Calculated properties

| Crystal | Space group | Case | Theory | DOS within ~0.2 eV of EF [states/eV per atom] | Mean Fermi velocity ⟨vF⟩ [10⁵ m/s] |
|---|---|---|---|---|---|
| rhombohedral C1 Nb2 Si1 | #166 | - | GGA-PBE | 0.682 | 4.702 |
| tetragonal Al2 Ni1 Ru1 | #123 | under +4.5% shear between [100] and [001] | revPBE | 0.342 | 5.325 |